formula & symmetry & system & method & remark & result \\
\hline
ZnCdInPN4 & Pc & - & PBEsol & doubtful & static dielectric constant κ 12 \\
CdHg3Se2Te2 & Cmm2 & - & PET-OMat-S (machine-learned potential) & - & G$_{VRH}$ 13.58 GPa; Hill Young's modulus E$_{H}$ 36.23 GPa; ν (Hill average) 0.334; longitudinal sound velocity v$_{l}$ (polycrystalline) 2.799 km s⁻¹; transverse sound velocity v$_{t}$ of the polycrystalline aggregate 1.397 km s⁻¹; Debye temperature from elastic constants 144.6 K \\
Sc$_{3}$Ti$_{3}$W$_{2}$Zn$_{4}$ & I4/mmm & - & r²SCAN+D3(BJ)-ATM & doubtful: the cell and its end members may not have kept one structure & ΔH$_{mix}$ relative to Ti$_{3}$WZn$_{2}$ (P4/mmm) and Sc$_{3}$WZn$_{2}$ (P4/mmm) 16.80 meV atom⁻¹ \\
Cu2ScAlSe4 & I-42m & +0.5% biaxial strain in the (001) plane & HSE06 & - & theoretical bandgap energy 2.3 eV \\
GeSi$_{3}$ & R-3 & +0.5% uniaxial strain along [0001] & PET-OMAD-S (machine-learned potential) & - & average volume per atom 19 Å3/atom \\
Li$_{3}$Ag$_{2}$AuAt$_{6}$ & P31m & - & PBEsol & - & theoretical lowest direct bandgap 0.691 eV \\
Pt$_{4}$Se$_{3}$S$_{5}$ & Pm & - & BEEF-vdW & doubtful: it relaxed to a cell whose proportions differ from the given one's by over 8% & reciprocal of the direction-averaged inverse hole effective mass 1.762 m₀; G$_{VRH}$ 15.71 GPa; Hill Young's modulus E$_{H}$ 39.34 GPa; highest zone-center phonon frequency of the computed cell 315.8 cm^-1; ΔH$_{mix}$ relative to PtS$_{2}$ (R-3m) and PtSe$_{2}$ (R-3m) 5.953 meV atom⁻¹; ν (Hill average) 0.252 \\
TaVW4Mo2 & P-4m2 & - & r2SCAN & - & density of states within about 0.2 eV of the Fermi energy 0.396 states/eV per atom \\
Na$_{3}$HF$_{2}$ & Immm & - & PBEsol & - & Debye temperature from elastic constants 477.6 K \\
PdAgCu & P3m1 & - & PBEsol & - & B$_{0}$ 160 GPa \\
Mo$_{4}$IrPt$_{3}$ & Amm2 & - & PBEsol & - & formation energy -0.4 eV/atom \\
HfZrO4 & C2/m & on the lattice of HfTiO4 & r2SCAN & - & mean NN distance 1.989 angstrom; ⟨d$_{NN}$⟩ (Zr site, 6-fold coordination) 2.030 angstrom \\
PbSi$_{3}$C$_{3}$Sn & Pm & - & PBEsol & without LO-TO splitting & highest-frequency Γ mode without LO–TO splitting 840 cm^-1 \\
InGaAl2As2Sb2 & P2 & - & PBEsol & doubtful: the gap is so narrow that the bands may be inverted & m$_{e}$* 0.04 m₀ \\
La$_{2}$SSeH$_{2}$ & P-3m1 & - & r2SCAN & - & reciprocal of the direction-averaged inverse hole effective mass 0.952 m₀ \\
HgPbS$_{2}$ & P-4m2 & at 2 GPa & N12 & - & minimum optical phonon frequency ω$_{min}$ at the Γ point (imaginary modes negative) 24.09 cm^-1 \\